Simulation summary

r2SCAN+rVV10 predicts that the reaction H2O(g) → OH* + H* (dissociative adsorption; OH goes to the In rest atom and H to the In adatom) at an adatom and the nearest rest atom (bare In and bare In) on clean InN(0001)-2×2 with In adatoms (1.30 nm² cell) has a TS distance between the O and In atoms that become bonded of 2.12 angstrom, a TS distance between the H and In atoms that become bonded of 2.19 angstrom, a d(O–H) at the TS (bond cleaved) of 1.53 angstrom and a lower bound on the TS imaginary frequency of 1117 cm^-1.
r2SCAN+rVV10 gives the reaction H2O(g) → OH* + H* (dissociative adsorption; OH goes to the In atom and H to the P atom) at the two atoms of one dimer (bare In and bare P) on clean (2×4)-reconstructed (001) surface of InP with mixed dimers (in-plane supercell area 2.77 nm²) a TS distance between the O and In atoms that become bonded of 2.14 angstrom, a TS distance between the H and P atoms that become bonded of 1.57 angstrom, a d(O–H) at the TS (bond cleaved) of 1.49 angstrom and a lower bound on the TS imaginary frequency of 841 cm^-1.